Task: estimate the DFT-r2SCAN result for the neutral Ni<sub>Zr</sub> defect in Al<sub>3</sub>CuNiPdZr<sub>3</sub> (No. 174) (27-atom cell, from the pure elements).
Answer: ΔE<sub>f</sub> 2.21 eV

Task: estimate the mBEEF result for a neutral H interstitial in ZrPtSe2Te2 (P-3m1) (24-atom cell, from the pure elements) (remark: doubtful: it includes the strain energy of another functional's geometry).
Answer: ΔE<sub>f</sub> 1.03 eV

Task: estimate the PET-OMAD-S (machine-learned potential) result for the neutral S<sub>C</sub> defect in sodium trithiocarbonate (No. 15) (36-atom cell, from the pure elements).
Answer: ΔE<sub>f</sub> -0.34 eV

Q: What does DFT (LDA) give for the neutral V<sub>S</sub> defect (site 3 of 5) in a sheet of PtSn<sub>2</sub>S<sub>5</sub>Se (27-atom cell, from the pure elements) (remark: doubtful: it includes the strain energy of another functional's geometry)?
A: The ΔE<sub>f</sub> is 2.18 eV.